Formula; Space group; System; Functional; Result
tetragonal ordered Ge0.75Sn0.25; P-4m2, no. 115; neutral interstitial Li (Li_i), cell size N_atoms = 32; DFT (PBEsol); largest host-atom relaxation distance 0.055 Å
W; -; (001)-oriented film, around 14 angstroms thick, outermost tungsten swapped out for tantalum; DFT (r2SCAN); E_vac − EF 4.15 eV